DFT results

[PET-OMat-S (machine-learned potential)] ThRh2 in P63/mmc: lowest zone-center optical phonon frequency (negative if imaginary) = 64.03 cm^-1
[PET-OMat-S (machine-learned potential)] Na4BN2Cl in P4/mmm: lowest zone-center optical phonon frequency (negative if imaginary) = 82.76 cm^-1
[SevenNet-l3i5 (machine-learned potential)] In2AgCuCl8 in P-4 (remark: doubtful: it relaxed to a cell whose proportions differ from the given one's by over 8%): lowest zone-center optical phonon frequency (negative if imaginary) = 25.61 cm^-1
[SevenNet-0 (machine-learned potential)] Zn3S2Te in I-4m2, -4.5% (001) biaxial strain, out-of-plane dimension fixed: lowest zone-center optical phonon frequency (negative if imaginary) = 36.78 cm^-1
[PBE+D3(BJ)] ordered Hf0.5Zr0.5Se2 in C2/m, (100) biaxial strain, ε = +1%: lowest zone-center optical phonon frequency (negative if imaginary) = 57.30 cm^-1
[PET-OMAD-S (machine-learned potential)] half-Heusler MgAuSn: lowest zone-center optical phonon frequency (negative if imaginary) = 132.2 cm^-1
[SevenNet-l3i5 (machine-learned potential)] RuIrGeSi in P4mm, +0.5% biaxial strain in the (001) plane: lowest zone-center optical phonon frequency (negative if imaginary) = -36.92 cm^-1
[DFT-PBE] 2H-aluminum monophosphide, in the GaP lattice: lowest zone-center optical phonon frequency (negative if imaginary) = 105.5 cm^-1, average high-frequency dielectric constant = 8.181; vs measured: unstrained AlP (F-43m): electronic permittivity = 7.54